Formula, Case, Functional, Remark, Result
hydroxylated monoclinic HfO2 (-111) facet with 2.3 terminal OH and 2.3 μ-OH groups per nm², "Al atom (bonded to 3 Cl, and to 2 O of the surface) of intact adsorbed AlCl3, 0.76 nm⁻² coverage", HSE06 ΔSCF on r2SCAN+rVV10 geometries, not checked against measurements, core-level Al 2p3/2 binding-energy shift (relative to Al bonded to 3 Cl in gaseous AlCl3) -3.06 eV
clean α-Al2O3(0001) slab, "surface Al atom (bonded to 3 O, and to Cl of the adsorbate; 0.5 Å above the adsorbate-free surface's top heavy atom) beside intact adsorbed BCl3, 0.73 nm⁻² coverage", r2SCAN ΔSCF on r2SCAN+rVV10 geometries, "its lab check passed, but had no case like this; at best metastable, as a reacted form is lower; a bond of the surface opens", core-level Al 2p3/2 binding-energy shift (relative to the substrate's own line) 0.91 eV; initial-state part of the Al 2p3/2 shift (relative to the substrate's own line) 0.61 eV; final-state (screening) part of the Al 2p3/2 shift (relative to the substrate's own line) 0.30 eV
(0001) surface of β-Si3N4 with NH2 and NH coverages of 6.0 and 6.0 nm⁻², "Al atom (bonded to 3 Cl, and to N of the surface) of intact adsorbed AlCl3, 0.67 nm⁻² coverage", PBEsol ΔSCF on r2SCAN+rVV10 geometries, not checked against measurements, core-level Al 2p3/2 binding-energy shift (relative to Al bonded to 3 Cl in gaseous AlCl3) -3.73 eV
NiAl(110) (clean surface), "surface Al atom (bonded to 6 Ni and 2 Al, and to 2 O of the adsorbate; 0.3 Å above the adsorbate-free surface's top heavy atom) beside reacted O3 (split into 3 × O (on Al and Ni)), 1.08 nm⁻² coverage", PBEsol ΔSCF on r2SCAN+rVV10 geometries, "its lab check passed, but had no case like this; other products may be lower", core-level Al 2p3/2 binding-energy shift (relative to the substrate's own line) 0.58 eV
bare RuAl(110), "surface Al atom (bonded to 6 Ru and 2 Al, and to F of the adsorbate; 0.1 Å above the adsorbate-free surface's top heavy atom; one of 2 alike) beside reacted XeF2 (split into Xe (on Ru), F (on Al) and F (on Al and Ru)), coverage 1.00 per nm²", r2SCAN ΔSCF on r2SCAN+rVV10 geometries, "its lab check passed, but had no case like this; other products may be lower", core-level Al 2p3/2 binding-energy shift (relative to the substrate's own line) 0.65 eV; initial-state part of the Al 2p3/2 shift (relative to the substrate's own line) 0.61 eV; final-state (screening) part of the Al 2p3/2 shift (relative to the substrate's own line) 0.04 eV
amorphous InGaZnO4 with 6.9 OH per nm², "Al atom (bonded to 2 C and Cl, and to O of the surface) of intact adsorbed AlMe2Cl, coverage 0.86 per nm²", PBEsol ΔSCF on r2SCAN+rVV10 geometries, "not checked against measurements; one small patch, and a learned potential made the glass; the surface is metastable, as it has a lower form; a bond of the surface opens", core-level Al 2p3/2 binding-energy shift (relative to Al bonded to 2 C and Cl in gaseous AlMe2Cl) -2.22 eV
"AlN(10-10), with one NH2 on each top Al and one H on each top N", "Al atom (in CH3Al; bonded to C, and to 3 N of the surface) of the adsorbed product of the step N-H* + N-AlMe2* → (N)2AlMe* + CH4 (earlier: AlMe3 monomer binds at N-H and loses Me as CH4), coverage 1.08 per nm²", HSE06 ΔSCF on r2SCAN+rVV10 geometries, not checked against measurements; the product may have lower forms, core-level Al 2p3/2 binding-energy shift (relative to Al bonded to 3 C in gaseous AlMe3) -1.79 eV
"fully oxygen-covered TiN(111), with the O adatoms extending the N sublattice and a third of them carrying H", "Al atom (bonded to 3 Cl, and to O of the surface) of intact adsorbed AlCl3, 1.08 nm⁻² coverage", PBEsol ΔSCF on r2SCAN+rVV10 geometries, not checked against measurements; an idealized termination, "core-level Al 2p3/2 binding-energy shift (relative to Al bonded to 3 Cl in gaseous AlCl3, after adding the adsorbate-free surface's work function) -3.81 eV"